formula & symmetry & system & method & work function [eV] \\
\hline
NbTa2TiC4 & P4/mmm, #123 & (110) surface plane, 6.6 Å thick layer & hybrid DFT (HSE06) & 3.42 \\